First-principles data

| formula | space group | method | heat of formation [eV/atom] | experimental value |
|---|---|---|---|---|
| MgS | P63mc | r2SCAN | -1.66 | MgS (niningerite, Fm-3m): formation enthalpy = -345.7 kJ/mol (298.15 K) |
| Sr2ZnSbP | Ima2 | PBEsol | -0.86 | - |